SCAN gives Ni$_8$B$_3$C (P422) (remark: doubtful: it includes the strain energy of another functional's geometry) an energy of mixing from Ni2B and Ni2C in the I4/mcm structure of -0.755 meV/atom.